At the LDA level, perovskite SrTiO₃ with 2 Sr replaced by Y and 2 Ti by Al in a supercell of 8 formula units (one quasi-random cell, stress-free, space group P1, pseudocubic axes a ≤ b ≤ c) (remark: the same calculation in r2SCAN+rVV10 missed its lab check; the cell is polar, so this may be a frozen ferroelectric's response; omits the quantum motion that keeps real SrTiO3 non-polar) shows a fractional soft-mode contribution to ε_ion along a of 0.13.